{"compound": "ordered In0.5Ga0.5AlO3", "space_group": "R3", "system": "neutral Ga vacancy defect, 40-atom cell, from the pure elements", "method": "PET-OMat-S (machine-learned potential)", "defect formation energy [eV]": 8.54}
{"compound": "CaCd3", "system": "slab cut parallel to the (111) plane, about 13 Å thick, with Y for the outermost Ca", "method": "WC", "calculated band gap [eV]": 0.00}
{"compound": "TiCoNiAl", "space_group": "P4mm", "system": "W on the Ti site, 12.5% W", "method": "optB88-vdW", "density of states within about 0.4 eV of the Fermi level [states/eV per atom]": 0.855}
{"compound": "Cu2Al3", "space_group": "C2/m", "system": "(010) surface, 4.4 Å film", "method": "PBE+D3(BJ)", "calculated band gap [eV]": 0.00}
{"compound": "beta-NaS(11-20)", "space_group": "P63/mmc", "system": "8.9 Å film", "method": "GGA-PBE", "ionization potential [eV]": 3.77}
{"compound": "Ti5Te4", "space_group": "I4/m", "system": "(001) surface, 3.7 Å film", "method": "GGA-PBE", "mean distance to the nearest neighbour [Å]": 2.626, "distance between the film's outermost nuclei [Å]": 3.111, "shortest distance between two atoms [Å]": 2.551}
{"compound": "Y2O3(0001)", "space_group": "R-3c", "system": "7.6 Å film", "method": "LDA", "remark": "doubtful: it includes the strain energy of another functional's geometry", "surface energy [J/m²]": 1.61, "expt.": "Y2O3 (cubic, Ia-3): mean surface energy = 1.66 J/m² (surface enthalpy)"}
{"compound": "MnO", "space_group": "R-3m", "method": "r²SCAN", "largest spin moment on one atom [μB]": 4.429, "expt.": "ordered moment = 4.45 μB (AF rB1 (rhombohedrally distorted B1), for Mn)"}
{"compound": "BeZrB", "system": "slab cut parallel to the (11-20) plane, about 8 Å thick (on the ordered crystal's own axes), with Ga for the outermost Be", "method": "r²SCAN", "work function [eV]": 4.51}
{"compound": "Bi2Sb2S3Te3", "space_group": "Cm", "method": "LDA", "remark": "doubtful", "mean electron mass [electron masses]": 0.22}
{"compound": "Mg2ZnS3", "space_group": "P-3m1", "system": "Au substituting for Zn, 1 in 4", "method": "PBE+D3", "remark": "doubtful", "net spin moment of the cell [μB]": 0.325, "largest spin moment on one atom [μB]": 0.089}
{"compound": "HfW3O8", "space_group": "P1", "method": "GGA-PBE", "mean distance from W to its 7 nearest neighbours [Å]": 2.091}